180° domain wall on the (010) plane of Pca2_1 ZrO₂, with the tetragonal pattern reversed and the polar layers in register, which is locally Pbca, at -2% biaxial strain across the polar axis by r2SCAN (remark: not checked against measurements) => wall energy -51.9 mJ/m², barrier for the whole wall to move one step (with oxygen staying in its cation tetrahedron) 389.3 mJ/m², change in polarization across the wall (with oxygen staying in its cation tetrahedron) 118.0 μC/cm²